Calculated properties

Calculations on an O atom (bonded to 2 In and 2 Zn; 3.76 Å from the defect) at interstitial H (charge +1; as a hydroxyl; nearest metals In at 2.6 Å, In at 2.6 Å, Ga at 2.8 Å, Zn at 3.4 Å and In at 3.5 Å) in amorphous InGaZnO4 of low density (4.75 g/cm³) with r²SCAN (remark: not checked against measurements; a learned potential made the glass; without the cell's charged background, about 0.2 eV higher per unit of positive charge; with the core hole its sign may differ) yield an O 1s XPS binding energy shift (initial-state approximation) referenced to the mean of all O sites in the defect-free film of -0.01 eV and an O 1s binding energy shift in the initial-state approximation, relative to the same atom without the defect of -0.11 eV.